Calculated properties

Pb₃ZrHfSnO₉ (Pm, No. 6) / DFT (PBE) (remark: doubtful: it includes the strain energy of another functional's geometry) / energy of mixing ΔE_mix (reference states: Pb₃ZrSn₂O₉ and Pb₃ZrHf₂O₉, both in space group Amm2): -4.490 meV atom⁻¹